Relaxed structures from a DFT study of S on Zn's site at the Zn core of the 30° Shockley partial in ZnS (F-43m)

They can include metastable forms and reference structures, such as a clean host or a free molecule. Learned potentials proposed many of the starting structures, and made any amorphous part.

The defect in the dipole's cell (S289Zn287, charge -1, net moment 1 μB), relaxed in r2SCAN:
576
Lattice="20.4859 -18.6917 0.9476 19.2474 18.6917 -1.1336 0 0 15.2456" pbc="T T T"
Zn 12.67 9.684 -0.456
Zn 25.903 9.762 -0.532
S 12.694 12.035 -0.457
S 25.896 12.072 -0.492
S 14.909 5.804 -0.394
S 21.551 5.835 -0.358
Zn 17.107 6.582 -0.357
Zn 23.735 6.634 -0.418
S 17.1 8.923 -0.395
S 23.712 8.955 -0.442
Zn 19.3 9.712 -0.391
S 19.316 12.046 -0.377
Zn 14.91 12.805 -0.388
Zn 21.519 12.846 -0.406
Zn 21.61 3.509 -0.27
S 21.556 15.176 -0.342
Zn 17.181 15.939 -0.306
S 23.993 -0.402 -0.066
Zn 19.591 0.388 -0.089
Zn 12.99 0.328 -0.019
S 21.992 -3.503 0.096
Zn 17.55 -2.73 0.093
Zn 24.183 -2.743 0.109
S 26.537 -6.576 0.241
S 15.383 -3.522 0.168
S 28.783 -3.391 0.247
Zn 28.753 -5.775 0.316
S 13.261 -6.662 0.355
Zn 11.034 -2.735 0.389
Zn 31.09 -2.633 0.53
Zn 8.856 -5.843 0.551
S 8.839 -3.546 0.636
S 35.449 -3.546 0.622
Zn 4.52 -2.706 0.739
S 31.334 -0.371 0.684
S 4.593 -0.373 0.847
S 37.811 -0.414 0.75
Zn 35.634 0.37 0.792
Zn 2.433 0.413 0.91
Zn 9.139 0.308 0.96
S 35.764 2.706 0.972
Zn 4.841 3.521 1.092
Zn 31.448 3.519 1.112
S 9.328 2.677 1.22
S 31.441 5.85 1.178
Zn 7.126 6.601 1.255
S 29.23 2.891 1.371
S 11.562 5.764 1.419
Zn 27.021 6.685 1.353
S 27.007 8.991 1.364
Zn 24.813 12.868 1.426
Zn 11.574 3.376 1.467
S 24.848 5.853 1.485
Zn 13.766 6.547 1.5
Zn 20.431 6.608 1.547
S 13.777 8.904 1.457
S 20.412 8.939 1.513
Zn 15.983 9.685 1.508
Zn 22.608 9.738 1.469
S 16.01 12.029 1.518
S 22.611 12.063 1.492
Zn 18.217 12.82 1.533
S 16.116 2.706 1.614
S 22.724 2.721 1.648
Zn 18.298 3.486 1.642
Zn 24.885 3.534 1.585
S 18.24 5.822 1.556
S 18.267 15.156 1.594
Zn 20.479 15.962 1.573
S 20.696 -0.405 1.833
Zn 16.306 0.372 1.824
Zn 22.851 0.401 1.816
S 26.942 -0.45 1.931
S 14.163 -0.415 1.89
S 23.093 -15.94 2.021
S 18.672 -3.514 2.008
Zn 20.852 -2.736 1.991
Zn 18.713 -15.179 2.052
S 18.769 -12.845 2.124
S 25.381 -12.823 2.117
Zn 20.973 -12.057 2.099
S 20.986 -9.72 2.12
Zn 23.191 -8.951 2.128
S 16.548 -6.628 2.147
S 23.173 -6.609 2.095
Zn 25.378 -5.863 2.134
Zn 18.733 -5.842 2.091
S 25.309 -3.509 2.052
Zn 27.537 -2.841 2.107
Zn 14.255 -2.733 2.071
Zn 14.395 -12.068 2.208
S 14.386 -9.751 2.246
S 27.626 -9.728 2.196
Zn 16.576 -8.95 2.164
S 29.85 -6.598 2.236
S 28.827 0.301 2.211
Zn 29.84 -8.966 2.286
Zn 12.156 -5.876 2.268
S 12.121 -3.589 2.258
Zn 9.97 -8.944 2.39
S 9.952 -6.64 2.439
Zn 32.078 -5.865 2.389
S 32.125 -3.523 2.448
Zn 34.355 -2.757 2.531
S 5.583 -3.507 2.631
Zn 7.797 -2.696 2.562
Zn 32.343 0.349 2.63
S 7.84 -0.389 2.746
S 34.534 -0.424 2.688
Zn 38.895 0.392 2.669
S 1.335 -0.391 2.809
Zn 5.712 0.409 2.757
Zn 34.683 3.498 2.886
S 5.937 2.75 2.998
S 32.498 2.689 2.993
Zn 8.206 3.441 3.111
Zn 30.345 6.654 3.092
S 8.223 5.813 3.168
Zn 28.149 3.655 3.269
S 28.123 5.948 3.258
Zn 10.448 6.552 3.307
S 10.456 8.924 3.257
Zn 25.904 9.761 3.284
S 25.896 12.072 3.321
S 12.764 2.668 3.416
S 14.91 5.803 3.417
Zn 23.734 6.637 3.392
S 17.101 8.922 3.416
S 23.712 8.957 3.37
Zn 12.669 9.684 3.354
Zn 19.301 9.711 3.419
S 12.694 12.036 3.352
S 19.317 12.045 3.434
Zn 14.91 12.805 3.423
Zn 21.521 12.845 3.406
S 26 2.744 3.492
Zn 14.952 3.454 3.498
S 21.551 5.834 3.455
Zn 17.107 6.581 3.454
S 21.558 15.175 3.469
Zn 17.181 15.94 3.506
S 19.433 2.714 3.564
Zn 21.606 3.506 3.55
S 10.934 -0.544 3.7
S 17.43 -0.405 3.746
Zn 19.59 0.386 3.733
S 23.864 -0.425 3.785
Zn 12.991 0.328 3.793
Zn 22.004 -15.166 3.931
S 21.973 -3.518 3.912
Zn 17.548 -2.732 3.908
Zn 25.947 0.452 3.887
S 19.793 -15.962 3.952
S 22.069 -12.827 4.002
Zn 17.675 -12.065 4.035
Zn 24.285 -12.054 4.023
S 24.306 -9.706 4.038
Zn 19.874 -8.952 4.026
S 19.85 -6.62 4
Zn 22.044 -5.852 3.996
S 15.382 -3.524 3.981
S 28.754 -3.429 4.042
Zn 24.162 -2.753 3.95
S 15.479 -12.865 4.1
S 17.678 -9.736 4.065
Zn 26.523 -8.948 4.094
S 26.527 -6.587 4.051
Zn 15.433 -5.841 4.056
Zn 28.744 -5.811 4.126
Zn 13.283 -8.968 4.16
S 13.261 -6.663 4.166
Zn 11.034 -2.736 4.2
S 11.078 -9.727 4.278
Zn 31.021 -2.72 4.336
Zn 8.856 -5.843 4.362
S 8.84 -3.546 4.447
S 35.45 -3.545 4.437
Zn 4.521 -2.707 4.55
S 31.239 -0.39 4.611
S 37.792 -0.412 4.566
Zn 35.615 0.377 4.603
Zn 29.157 0.595 4.56
S 4.594 -0.373 4.658
Zn 2.434 0.413 4.722
Zn 9.14 0.309 4.771
S 35.758 2.71 4.786
Zn 4.842 3.52 4.903
Zn 31.451 3.558 4.893
S 9.329 2.677 5.031
S 31.443 5.869 4.982
S 29.253 2.827 5.136
Zn 7.126 6.598 5.066
S 11.562 5.765 5.23
Zn 27.021 6.69 5.178
S 27.008 8.994 5.184
Zn 24.814 12.868 5.238
Zn 11.574 3.376 5.278
S 24.845 5.865 5.301
Zn 13.766 6.548 5.31
S 13.777 8.905 5.268
S 20.413 8.94 5.324
Zn 15.984 9.685 5.318
Zn 22.608 9.738 5.282
S 16.011 12.029 5.328
S 22.612 12.062 5.304
Zn 18.219 12.819 5.343
S 16.116 2.706 5.427
Zn 24.884 3.551 5.38
S 18.24 5.822 5.368
Zn 20.43 6.609 5.358
S 18.27 15.156 5.404
Zn 20.481 15.963 5.384
S 22.724 2.726 5.47
Zn 18.298 3.486 5.457
S 27.325 -0.356 5.625
Zn 16.306 0.373 5.639
S 14.163 -0.415 5.703
S 20.678 -0.405 5.671
Zn 22.824 0.404 5.691
S 23.094 -15.941 5.833
S 18.671 -3.514 5.823
Zn 20.851 -2.735 5.809
Zn 18.71 -15.177 5.863
S 18.767 -12.843 5.935
S 25.38 -12.824 5.929
Zn 20.972 -12.054 5.91
S 20.988 -9.717 5.931
Zn 23.193 -8.943 5.94
S 23.184 -6.599 5.906
Zn 18.733 -5.841 5.904
Zn 25.39 -5.837 5.944
S 25.347 -3.485 5.857
Zn 14.255 -2.733 5.883
Zn 27.55 -2.702 5.89
Zn 14.399 -12.061 6.012
S 27.625 -9.73 6.008
Zn 16.577 -8.948 5.975
S 16.548 -6.626 5.96
S 29.851 -6.604 6.047
S 14.387 -9.747 6.056
Zn 29.841 -8.973 6.098
Zn 12.156 -5.876 6.079
S 12.122 -3.589 6.07
Zn 9.971 -8.945 6.197
Zn 32.08 -5.872 6.198
S 9.953 -6.64 6.25
S 32.116 -3.52 6.255
Zn 34.353 -2.761 6.34
S 5.584 -3.507 6.442
Zn 7.798 -2.696 6.373
S 34.495 -0.419 6.501
Zn 32.342 0.424 6.515
Zn 38.893 0.395 6.475
S 1.332 -0.39 6.619
S 7.842 -0.389 6.557
Zn 5.715 0.41 6.567
Zn 34.693 3.514 6.697
S 32.487 2.735 6.802
S 5.938 2.75 6.809
Zn 8.207 3.441 6.922
Zn 30.348 6.657 6.899
Zn 28.145 3.596 7.04
S 8.224 5.813 6.98
S 28.143 5.899 7.057
Zn 10.449 6.552 7.119
S 10.456 8.924 7.07
Zn 25.903 9.764 7.099
S 25.896 12.073 7.134
S 12.763 2.669 7.227
S 14.909 5.804 7.228
Zn 23.732 6.64 7.209
S 17.101 8.922 7.226
S 23.711 8.96 7.185
Zn 12.67 9.684 7.165
Zn 19.301 9.711 7.23
S 12.694 12.038 7.162
S 19.318 12.045 7.244
Zn 14.912 12.804 7.232
Zn 21.521 12.846 7.216
S 26.007 2.751 7.286
Zn 14.95 3.455 7.31
S 21.549 5.84 7.27
Zn 17.106 6.582 7.265
S 21.56 15.175 7.278
Zn 17.184 15.94 7.314
S 19.434 2.719 7.38
Zn 21.608 3.515 7.365
S 10.934 -0.544 7.511
Zn 26.17 0.443 7.507
S 17.427 -0.402 7.566
S 24.024 -0.392 7.565
Zn 12.99 0.328 7.605
Zn 19.583 0.391 7.564
Zn 22.005 -15.164 7.741
S 22.003 -3.497 7.721
Zn 17.55 -2.729 7.722
Zn 24.197 -2.73 7.746
S 19.792 -15.96 7.762
S 22.068 -12.825 7.812
Zn 17.679 -12.057 7.846
Zn 24.285 -12.052 7.834
S 24.307 -9.704 7.849
Zn 19.88 -8.942 7.838
S 19.861 -6.609 7.811
Zn 22.057 -5.835 7.805
S 15.383 -3.522 7.794
S 28.747 -3.429 7.836
S 15.48 -12.853 7.911
S 17.683 -9.728 7.876
Zn 26.523 -8.945 7.904
S 26.527 -6.585 7.861
Zn 15.434 -5.839 7.868
Zn 28.74 -5.808 7.932
Zn 13.283 -8.967 7.97
S 13.261 -6.662 7.978
Zn 11.034 -2.735 8.012
S 11.077 -9.727 8.089
Zn 8.857 -5.843 8.173
S 35.449 -3.544 8.242
Zn 30.997 -2.763 8.155
S 8.84 -3.546 8.259
Zn 4.523 -2.706 8.361
S 31.203 -0.401 8.425
S 37.788 -0.41 8.371
Zn 35.615 0.383 8.406
S 4.598 -0.373 8.467
Zn 2.44 0.415 8.527
Zn 9.14 0.308 8.584
S 35.757 2.714 8.594
Zn 4.844 3.522 8.713
Zn 31.473 3.59 8.723
S 9.328 2.677 8.843
S 31.446 5.89 8.798
Zn 29.27 0.618 8.908
Zn 7.127 6.601 8.878
S 29.257 2.864 8.967
S 11.561 5.765 9.042
Zn 27.033 6.669 8.974
S 27.013 8.977 8.989
Zn 11.574 3.377 9.09
S 24.853 5.857 9.108
Zn 13.766 6.548 9.122
S 13.778 8.905 9.078
S 20.411 8.943 9.137
Zn 15.984 9.684 9.128
Zn 22.606 9.741 9.094
S 16.012 12.027 9.136
S 22.611 12.065 9.116
Zn 24.813 12.87 9.05
S 16.114 2.709 9.239
Zn 24.897 3.541 9.188
S 18.237 5.826 9.18
Zn 20.427 6.613 9.172
Zn 18.22 12.818 9.153
S 18.273 15.155 9.21
Zn 20.484 15.962 9.193
S 22.738 2.723 9.274
Zn 18.295 3.492 9.269
S 27.331 -0.379 9.448
S 14.16 -0.414 9.516
S 20.735 -0.394 9.467
Zn 16.301 0.376 9.454
Zn 22.904 0.399 9.457
S 23.097 -15.939 9.641
S 18.686 -3.504 9.633
Zn 20.868 -2.726 9.616
Zn 18.713 -15.172 9.672
S 18.768 -12.839 9.745
S 25.382 -12.822 9.74
Zn 20.974 -12.051 9.721
S 20.99 -9.712 9.743
S 23.188 -6.594 9.717
Zn 18.742 -5.833 9.715
S 25.361 -3.48 9.668
Zn 14.254 -2.732 9.695
Zn 27.578 -2.741 9.717
Zn 14.408 -12.048 9.827
S 27.626 -9.728 9.819
Zn 16.583 -8.94 9.787
Zn 23.196 -8.938 9.751
S 16.555 -6.619 9.771
Zn 25.395 -5.833 9.756
S 14.391 -9.737 9.868
Zn 29.841 -8.969 9.909
S 29.85 -6.599 9.857
Zn 12.156 -5.876 9.89
S 12.121 -3.588 9.882
Zn 9.971 -8.945 10.009
Zn 32.08 -5.875 10.012
S 9.953 -6.641 10.062
S 32.118 -3.519 10.065
Zn 34.359 -2.766 10.151
Zn 7.798 -2.696 10.185
S 5.583 -3.506 10.255
S 34.504 -0.42 10.302
Zn 32.363 0.427 10.35
Zn 38.91 0.399 10.271
S 1.344 -0.39 10.422
S 7.84 -0.389 10.369
Zn 5.713 0.411 10.379
Zn 34.701 3.521 10.51
S 32.491 2.739 10.616
S 5.937 2.751 10.62
Zn 8.206 3.442 10.734
Zn 30.352 6.667 10.723
S 8.224 5.815 10.791
Zn 28.142 3.614 10.902
S 28.145 5.909 10.873
Zn 10.448 6.554 10.931
S 10.455 8.927 10.882
Zn 25.906 9.758 10.903
S 25.897 12.069 10.943
S 12.762 2.669 11.039
S 14.908 5.805 11.04
Zn 23.734 6.639 11.013
S 17.099 8.924 11.039
S 23.712 8.959 10.992
Zn 12.67 9.681 10.976
Zn 19.299 9.713 11.043
S 12.696 12.034 10.972
Zn 14.913 12.8 11.041
Zn 21.519 12.847 11.029
S 26.015 2.745 11.101
Zn 14.949 3.457 11.122
S 21.551 5.837 11.077
Zn 17.105 6.584 11.078
S 19.316 12.047 11.057
S 21.557 15.177 11.092
Zn 17.189 15.938 11.122
S 19.437 2.719 11.184
Zn 21.611 3.511 11.166
S 10.932 -0.544 11.324
Zn 26.186 0.44 11.341
S 17.44 -0.399 11.369
S 24.04 -0.394 11.376
Zn 12.988 0.329 11.417
Zn 19.602 0.391 11.351
S 22.011 -3.494 11.532
Zn 17.554 -2.726 11.529
S 19.798 -15.957 11.567
Zn 22.01 -15.162 11.55
S 22.071 -12.822 11.623
Zn 24.287 -12.049 11.644
Zn 19.883 -8.939 11.649
S 19.865 -6.606 11.622
Zn 22.061 -5.833 11.616
S 15.387 -3.519 11.603
Zn 24.207 -2.732 11.557
S 15.483 -12.847 11.723
Zn 17.683 -12.053 11.659
S 17.686 -9.725 11.687
S 24.309 -9.701 11.66
Zn 26.525 -8.942 11.716
S 26.53 -6.582 11.674
Zn 15.436 -5.836 11.678
Zn 28.745 -5.808 11.749
S 28.756 -3.428 11.668
Zn 13.286 -8.962 11.784
S 13.263 -6.658 11.789
Zn 11.033 -2.736 11.823
S 11.079 -9.72 11.903
Zn 8.857 -5.844 11.985
S 35.457 -3.55 12.046
Zn 31.012 -2.757 11.977
S 8.839 -3.547 12.071
Zn 4.52 -2.705 12.174
S 31.222 -0.401 12.232
S 37.827 -0.414 12.165
Zn 35.667 0.392 12.188
S 4.595 -0.372 12.28
Zn 2.436 0.415 12.342
Zn 9.138 0.309 12.396
S 35.77 2.72 12.398
Zn 4.842 3.522 12.525
Zn 31.482 3.589 12.555
S 31.448 5.891 12.614
S 9.327 2.678 12.655
Zn 7.127 6.602 12.689
S 29.267 2.865 12.803
Zn 27.027 6.679 12.788
S 27.011 8.985 12.799
Zn 29.333 0.616 12.892
Zn 11.573 3.377 12.902
S 11.561 5.766 12.853
S 24.849 5.861 12.915
Zn 13.765 6.548 12.935
S 13.777 8.906 12.891
S 20.411 8.941 12.947
Zn 15.983 9.686 12.942
Zn 22.607 9.738 12.904
S 22.611 12.063 12.927
Zn 24.813 12.868 12.859
S 16.116 2.708 13.048
Zn 24.889 3.548 12.994
S 18.239 5.824 12.99
Zn 20.43 6.611 12.98
S 16.009 12.03 12.951
Zn 18.217 12.82 12.967
S 18.268 15.157 13.026
Zn 20.479 15.963 13.007
S 22.733 2.722 13.079
Zn 18.298 3.489 13.076
Zn 22.883 0.398 13.247
S 14.163 -0.414 13.324
S 20.722 -0.398 13.269
S 27.347 -0.375 13.285
Zn 16.305 0.375 13.257
S 18.682 -3.506 13.441
Zn 20.863 -2.729 13.421
S 23.095 -15.939 13.453
Zn 18.722 -15.169 13.481
Zn 20.978 -12.049 13.532
S 23.191 -6.593 13.529
Zn 18.74 -5.835 13.524
S 25.366 -3.478 13.483
Zn 14.255 -2.732 13.505
S 18.773 -12.837 13.557
S 25.382 -12.822 13.551
Zn 14.409 -12.049 13.644
S 20.993 -9.711 13.554
S 27.626 -9.726 13.63
Zn 16.582 -8.941 13.598
Zn 23.198 -8.937 13.562
S 16.554 -6.62 13.581
Zn 25.398 -5.832 13.57
Zn 27.585 -2.739 13.557
S 14.392 -9.737 13.68
Zn 29.84 -8.965 13.723
S 29.85 -6.595 13.675
Zn 12.156 -5.876 13.703
S 12.122 -3.588 13.693
Zn 9.972 -8.944 13.826
Zn 32.083 -5.874 13.823
S 9.953 -6.64 13.874
S 32.131 -3.533 13.872
Zn 34.365 -2.768 13.956
Zn 7.797 -2.696 13.997
S 5.582 -3.507 14.066
S 34.614 -0.435 14.074
Zn 38.899 0.395 14.095
S 1.338 -0.39 14.239
S 7.839 -0.389 14.181
Zn 5.712 0.41 14.192
Zn 32.485 0.392 14.162
Zn 34.708 3.52 14.323
S 32.52 2.73 14.418
S 5.936 2.751 14.432
Zn 8.205 3.442 14.546
Zn 30.348 6.657 14.545
S 8.223 5.814 14.603
Zn 28.148 3.618 14.741
S 28.135 5.919 14.683
Zn 10.448 6.553 14.742
S 10.455 8.925 14.693
S 12.764 2.669 14.85
S 25.997 2.768 14.91
Zn 14.951 3.455 14.932
S 19.435 2.716 14.994
S 10.933 -0.543 15.134
Zn 26.113 0.477 15.073
S 17.432 -0.403 15.176
S 19.794 -15.96 15.382
Zn 22.006 -15.164 15.364
S 22.071 -12.824 15.435
S 19.858 -6.611 15.433
Zn 22.053 -5.841 15.426
S 15.489 -12.848 15.536
Zn 17.685 -12.055 15.471
Zn 24.287 -12.05 15.456
S 17.684 -9.727 15.499
S 24.311 -9.701 15.471
Zn 19.881 -8.944 15.461
Zn 26.528 -8.938 15.527
Zn 15.434 -5.839 15.49
Zn 13.284 -8.967 15.598
S 11.078 -9.726 15.717
